TiSi2 (space group Fddd), free-standing 0.75 nm diameter [100] nanowire, with a the shortest axis and c the longest, 15 atoms per repeat, as Ti5Si10, 300 K, current along the wire, by projection on atomic spheres
functional: r2SCAN meta-GGA
remark: partly reconstructed from the ideal cut
share of the ballistic conductance (on the undercoordinated atoms): 79.0 %

Si(111), with one H on each top Si atom, etch step (*Si)GeBr3 + Br(g) → *Si• + GeBr4(g) (Br• breaking the last Ge-Si back bond, from the Ge side), 1.15 nm² cell
functional: rev-vdW-DF2//r2SCAN+rVV10
remark: not checked against measurements; without the halogen atom's spin-orbit coupling
adsorption energy before reaction (negative if bound): -0.42 eV
reaction energy (from the separated reactants to the separated products): -0.38 eV
reaction energy (from the separated reactants to the adsorbed products, before desorption): -0.77 eV

Zr(NMe2)4 adsorbed on bare W(110), coverage 0.88 per nm², intact
functional: vdW-DF2
remark: the same calculation in r2SCAN+rVV10 missed its lab check; at best metastable, as a reacted form is lower in r2SCAN+rVV10
adsorption energy (negative if bound): -1.97 eV

the gas-phase protolysis TiI4 + (CH3)3CNH2 → Ti((CH3)3CNH)I3 + HI
functional: ωB97M-V//ωB97X-D3(BJ)
Eckart tunneling factor at the highest transition state (100 °C): 1.9
Eckart tunneling factor at the highest transition state (200 °C): 1.5
Eckart tunneling factor at the highest transition state (300 °C): 1.3
Eckart tunneling factor at the highest transition state (400 °C): 1.2